{"formula": "Ba3Al2N4", "sg": "Pnna", "xc": "r2SCAN meta-GGA", "rms vibrational amplitude of barium along a single axis at T = 298 K [Å]": 0.101, "rms vibrational amplitude of aluminum along a single axis at T = 298 K [Å]": 0.076, "rms vibrational amplitude of nitrogen along a single axis at T = 298 K [Å]": 0.098}